Formula & System & Method & CuH kinetic energy perpendicular to the surface at 13.99 fs [eV] & CuH kinetic energy perpendicular to the surface at 27.17 fs [eV] & CuH kinetic energy perpendicular to the surface at 40.34 fs [eV] & CuH kinetic energy perpendicular to the surface at 57.94 fs [eV] & CuH kinetic energy perpendicular to the surface at 75.54 fs [eV] & CuH kinetic energy perpendicular to the surface at 102.15 fs [eV] \\
\hline
initially bare Cu(111), then modified (added H: 4.6 per nm²) & recoil ejection of CuH from the surface, kick along the outward normal to the group CuH as a whole with ligands that it shared with its neighbours, which has 9 Cu-Cu, 1 Cu-H and 2 H-Cu bonds to the surface and whose Cu lies 0.91 Å below the highest atom, 0.66 nm² cell at 0 K, one trajectory after a recoil of 5.276 eV & r²SCAN molecular dynamics & 4.84 & 4.50 & 3.85 & 2.66 & 1.79 & 0.85 \\